Within PBEsol, Ca₂CsP₂Rb in P4mm is found to have a formation energy from the elements of -0.8 eV atom⁻¹.
Within TM, dinickel germanide (Ni₂Ge) in Pmmn (remark: doubtful: it includes the strain energy of another functional's geometry) is found to have a formation energy from the elements of -0.4 eV atom⁻¹. Experimentally, Ni2Ge (Pnma) has a formation enthalpy of -26.3 kcal/mol, or -0.38 eV/atom (298 K).
AgMo₇ in P4/mmm was studied in LAK (remark: doubtful: it includes the strain energy of another functional's geometry), where its formation energy from the elements equals 0.3 eV atom⁻¹.
Within AM05, AlCoTi in I4mm is found to have a formation energy from the elements of -0.5 eV atom⁻¹.
Within r2SCAN, Al₂GeO₈Sc₂ in C2/m is found to have a formation energy from the elements of -3.1 eV atom⁻¹.
Within r2SCAN, Ag₃O₄U in I4/mmm is found to have a formation energy from the elements of -1.6 eV atom⁻¹.
Al₂STe in R3m was studied in PET-OMat-S (machine-learned potential) (remark: doubtful: it relaxed to a cell whose proportions differ from the given one's by over 8%), where its formation energy from the elements equals -0.3 eV atom⁻¹.
Ta3WCN3 in Pm was studied in PET-OMAD-S (machine-learned potential), where its formation energy from the elements equals -1.0 eV atom⁻¹.
Within MACE-MPA-0 (machine-learned potential), AlNb₄O₁₆Sb₃ in P1 is found to have a formation energy from the elements of -2.3 eV atom⁻¹.
Within LDA, Cd₅HgS₆ in P31m (remark: doubtful: it includes the strain energy of another functional's geometry) is found to have a formation energy from the elements of -0.6 eV atom⁻¹.
Co3Pt in Pm-3m was studied in MACE-MPA-0 (machine-learned potential), where its formation energy from the elements equals -0.1 eV atom⁻¹.
Within r²SCAN+rVV10, AuNiSr₄ in P4/mmm is found to have a formation energy from the elements of -0.2 eV atom⁻¹.
MoSTe in C2/m was studied in r²SCAN+rVV10, where its formation energy from the elements equals -0.5 eV atom⁻¹.
Si₆TaTiZr in P2 was studied in HSE06 (remark: doubtful: it includes the strain energy of another functional's geometry), where its formation energy from the elements equals -0.5 eV atom⁻¹.
Within RPA@r²SCAN, Al₂NiPt in Fm3̄m is found to have a formation energy from the elements of -0.8 eV atom⁻¹.
Within SCAN, PdTiZn₂ in Pmmn (remark: doubtful: it includes the strain energy of another functional's geometry) is found to have a formation energy from the elements of -0.5 eV atom⁻¹.